Simulation summary

vdW-DF3-opt2 predicts that Ti12Zn11CoN4 (R-3m) has a density of states within about 0.4 eV of the Fermi level of 0.743 states/eV per atom.

r²SCAN predicts that neutral Ti_i in Mg7TiH16 (Fm-3m) (24-atom host supercell) has a density of states within about 0.4 eV of the Fermi level of 0.129 states/eV per atom, a net spin moment of the cell of 1.272 μB and a largest spin moment on one atom of 0.440 μB.

LDA predicts that neutral Va_Zn (site 2 of 3) in CaMg2Zn9 (C2/m) (36-atom host supercell) has a density of states within about 0.4 eV of the Fermi level of 0.288 states/eV per atom.

HSE predicts that neutral Fe_Zn (next to 4 Ni and 8 Zn) in FeNiZn2 (P4mm) (32-atom host supercell) has a density of states within about 0.4 eV of the Fermi level of 0.274 states/eV per atom, a spin polarisation near the Fermi level of -33.34 % and a largest spin moment on one atom of 3.151 μB.

r²SCAN+SOC predicts that Ir_Rh (8-fold site) in Rh3NiZn4 (P4/mmm) (1 out of 12) (remark: doubtful) has a density of states within about 0.4 eV of the Fermi level of 0.557 states/eV per atom.

vdW-DF2 predicts that Ca_Sr in Sr3Ta4O12 (Im-3) (1 out of 6) has a density of states within about 0.4 eV of the Fermi level of 0.173 states/eV per atom.

GGA-PBEsol gives neutral Y_Bi in Y4BiAs2Se (P2/m) (32-atom host supercell) a density of states within about 0.4 eV of the Fermi level of 0.501 states/eV per atom.

r²SCAN+rVV10 predicts that a neutral Al vacancy (site 2 of 5) in Ru2Co2PtAl5 (P4mm) (40-atom cell) has a density of states within about 0.4 eV of the Fermi level of 0.518 states/eV per atom, a spin polarisation near the Fermi level of -3.66 % and a largest spin moment on one atom of 0.513 μB.

OFR2 predicts that Mo_W (3-fold site) in HfWN2 (P-6) (11.1% Mo substitution) has a density of states within about 0.4 eV of the Fermi level of 0.157 states/eV per atom.

r²SCAN gives CrMoCN (P-3m1) a density of states within about 0.4 eV of the Fermi level of 0.384 states/eV per atom.

GGA-PBEsol predicts that a neutral C interstitial in LaSc2NO2 (P-3m1) (54-atom cell) has a density of states within about 0.4 eV of the Fermi level of 0.247 states/eV per atom.

LDA (VWN) predicts that Ag substituting for Ru in Ru2Al3 (I4/mmm) (1 in 10) has a density of states within about 0.4 eV of the Fermi level of 0.266 states/eV per atom.

r²SCAN predicts that Ba3Ag4In2 (C2/m) has a density of states within about 0.4 eV of the Fermi level of 0.643 states/eV per atom.

HSE06+D3(BJ) predicts that Ta3MoS6Se2 (Imm2) has a density of states within about 0.4 eV of the Fermi level of 0.402 states/eV per atom.

optB88-vdW gives Ru_V (site 1 of 3) in pentavanadium octasulfide (C2/m) (1 out of 10) a density of states within about 0.4 eV of the Fermi level of 0.622 states/eV per atom, a spin polarisation near the Fermi level of 10.52 %, a net spin moment of the cell of 1.583 μB and a largest spin moment on one atom of 1.435 μB.

HSE gives neutral Va_Ce (17-fold site) in Ce5Fe2B6 (R-3m) (52-atom host supercell) (remark: doubtful: this method may have relaxed the cell to another structure than the given one) a density of states within about 0.4 eV of the Fermi level of 0.539 states/eV per atom.